tetragonal Mg14AgIn [P4/mmm]; r2SCAN; mean Bader basin volume (Mg): 17.2 Å³; mean Bader basin volume (Ag): 53.7 Å³; mean Bader basin volume (In): 55.2 Å³
orthorhombic NbCo2P [Pnma]; r2SCAN; mean Bader basin volume (Nb): 12.8 Å³; mean Bader basin volume (Co): 11.2 Å³; mean Bader basin volume (P): 13.1 Å³